First-principles data

We ran HSE06@PBE on the (10-10) facet of SiSn (#186) (3.7 Å film with H-terminated surfaces) and found that its EA is 3.14 eV.
When BaSO3 (Pnma) is calculated with DFT (PBEsol), the hole conductivity effective mass (directional harmonic mean) is 3.309 mₑ.
When a sheet of BiSbS3 (C2/m) (2 layers) is calculated with DFT (LDA), the EA is 5.19 eV.
When Ba6SiGeI4 (#43) is calculated with DFT (PBE) (remark: doubtful: the gap is so narrow that the bands may be inverted), the hole conductivity effective mass (directional harmonic mean) is 2.552 mₑ.